Simulation summary

crystal & case & method & remark & result \\
\hline
bare TiN (100) substrate & C atom (bonded to 3 H and C; one of 4 alike) of intact adsorbed SiH3(NiPr2), surface concentration Γ = 0.86 nm⁻² & PBEsol ΔSCF on r²SCAN+rVV10 geometries & not checked against measurements; the hole is probably overscreened in this small cell; a charge-transfer final state, so the main line may lie higher & C 1s XPS chemical shift vs. C bonded to 3 H and C in SiH$_3$(NiPr$_2$) vapor with the adsorbate-free substrate's work function added -1.35 eV \\
bare Mo(110) surface & C atom (in C3H9Si; bonded to 3 H and Si, and to Mo of the surface; one of 2 alike) of reacted SiMe3Cl (split into C3H9Si (on Mo) and Cl (on Mo)), surface concentration Γ = 0.89 nm⁻² & r²SCAN ΔSCF on r²SCAN+rVV10 geometries & not checked against measurements; other products may be lower & binding-energy shift ΔE$_B$ of the C 1s level from that of C bound to 3 H and Si in gaseous (CH3)3SiCl after addition of the adsorbate-free surface's work function φ -1.55 eV; initial-state part of the C 1s shift (relative to C bonded to 3 H and Si in gaseous SiMe3Cl, after adding the adsorbate-free surface's work function) 1.31 eV; final-state (screening) part of the C 1s shift (relative to C bonded to 3 H and Si in gaseous SiMe3Cl, after adding the adsorbate-free surface's work function) -2.86 eV \\
amorphous HfO$_2$ with 6.7 OH groups/nm² & C atom (bonded to 3 H and O; one of 4 alike) of intact adsorbed Hf(OMe)4, surface concentration Γ = 0.84 nm⁻² & r²SCAN ΔSCF on r²SCAN+rVV10 geometries & not checked against measurements; one small patch, and a learned potential made the glass & C 1s ΔBE vs. C bonded to 3 H and O in Hf(OMe)4 gas -1.32 eV; initial-state part of the C 1s shift (relative to C bonded to 3 H and O in gaseous Hf(OMe)4) -0.01 eV; final-state (screening) part of the C 1s shift (relative to C bonded to 3 H and O in gaseous Hf(OMe)4) -1.31 eV \\
amorphous SiO$_2$ with 4.1 OH groups/nm² & C atom (in a molecule with no bond to the surface; bonded to H, O and C) of intact adsorbed butanal, surface concentration Γ = 0.69 nm⁻² & HSE06 ΔSCF on r²SCAN+rVV10 geometries & not checked against measurements; one small patch, and a learned potential made the glass; the surface is metastable, as it has a lower form; at best metastable, as a reacted form is lower; less sure, as electrons probably drifted into a level that the hole pulls down & core-level C 1s binding-energy shift (relative to C bonded to H, O and C in gaseous butanal) 0.28 eV \\
Ru(0001)-(2×2) with 0.25 ML of O in hcp sites & C atom (in C10H9Ru; bonded to H, 2 C and Ru, and to Ru of the surface) of the adsorbed product of the step RuCp2 → C10H9Ru* + H* (RuCp2 dissociates at a C-H bond of a ring), surface concentration Γ = 0.99 nm⁻² & RPBE ΔSCF on r²SCAN+rVV10 geometries & not checked against measurements; the product may have lower forms & work-function-corrected C 1s BE shift (adsorbate-free surface Φ added) relative to C bonded to H, 2 C and Ru in gas-phase Ru(C5H5)2 -0.61 eV \\
O-covered Ir(111) (0.25 ML, fcc sites, 2×2) & C atom (bonded to 3 H and N; C-N 1.35 Å; one of 2 alike) of intact adsorbed ZrCp(NMe2)3, surface concentration Γ = 0.98 nm⁻² & PBEsol ΔSCF on r²SCAN+rVV10 geometries & not checked against measurements & C 1s photoemission binding-energy shift ΔE$_b$ from the C site bonded to 3 H and N in the gas-phase (C5H5)Zr(NMe2)3 precursor, corrected by adding the surface's pre-adsorption work function -0.50 eV \\
adsorbate-free CoSi$_2$(111) cut to expose an intact Si-Co-Si sandwich layer & C atom (in C4F5; bonded to 2 C, and to Co of the surface) of reacted hexafluorobutadiene (split into C4F5 (on Co and Si) and F (on Si)), surface concentration Γ = 0.91 nm⁻² & RPBE ΔSCF on r²SCAN+rVV10 geometries & not checked against measurements; other products may be lower & core-level C 1s binding-energy shift (relative to C bonded to 2 C and F in gaseous C4F6, after adding the adsorbate-free surface's work function) -5.64 eV \\
pristine ($\bar{1}$11) facet of m-ZrO$_2$ & C atom (bonded to O and 2 C) of intact adsorbed acetylacetone (enol), surface concentration Γ = 0.75 nm⁻² & HSE06 ΔSCF on r²SCAN+rVV10 geometries & not checked against measurements; at best metastable, as a reacted form is lower & C 1s core-level shift relative to C bonded to O and 2 C in gas-phase Hacac (heavy-atom neighbors at 1.25, 1.43 and 1.50 Å) -1.88 eV \\
(2×1)-reconstructed Si(100) surface with each dimer atom capped by one F & C atom (in C2H6In; bonded to 3 H and In; one of 2 alike) of reacted InMe3 (split into C2H6FIn (with F from the slab, with no bond to the surface) and CH3 (on Si)), surface concentration Γ = 0.85 nm⁻² & r²SCAN ΔSCF on r²SCAN+rVV10 geometries & not checked against measurements; other products may be lower & ΔE$_B$(C 1s) relative to gas-phase TMIn (C bound to 3 H and In) 0.41 eV; initial-state part of the C 1s shift (relative to C bonded to 3 H and In in gaseous InMe3) 1.65 eV; final-state (screening) part of the C 1s shift (relative to C bonded to 3 H and In in gaseous InMe3) -1.24 eV \\
bare Co(0001) & C atom (in CH3; bonded to 3 H, and to 3 Co of the surface; one of 2 alike) of reacted InMe3 (split into CH3In (on Co) and 2 × CH3 (on Co)), coverage 1.19 per nm² & RPBE ΔSCF on r²SCAN+rVV10 geometries & not checked against measurements; other products may be lower & C 1s core-level shift relative to C bonded to 3 H and In in gas-phase InMe3, with the work function of the adsorbate-free surface added -0.58 eV \\
bare β-Si3N4(0001) & C atom (bonded to H and 2 C, and to Si of the surface; one of 2 alike) of intact adsorbed pyridine, coverage 0.67 per nm² & r²SCAN ΔSCF on r²SCAN+rVV10 geometries & not checked against measurements; the surface is metastable, as it has a lower form & core-level C 1s binding-energy shift (relative to C bonded to H and 2 C in gaseous pyridine, 1.39 and 1.39 Å from its heavy neighbours) -1.13 eV; initial-state part of the C 1s shift (relative to C bonded to H and 2 C in gaseous pyridine, 1.39 and 1.39 Å from its heavy neighbours) 0.36 eV; final-state (screening) part of the C 1s shift (relative to C bonded to H and 2 C in gaseous pyridine, 1.39 and 1.39 Å from its heavy neighbours) -1.49 eV \\
bare r-TiO$_2$(110) (rutile phase) & C atom (in C2H6N; bonded to 3 H and N; one of 2 alike) of the adsorbed product of the step Hf(NMe2)4 → Hf(NMe2)3* + NMe2*, surface concentration Γ = 0.87 nm⁻² & PBEsol ΔSCF on r²SCAN+rVV10 geometries & not checked against measurements; the product may have lower forms & C 1s CLS vs. the C site with one N and 3 H as bonded neighbours in gas-phase TDMAHf 0.19 eV \\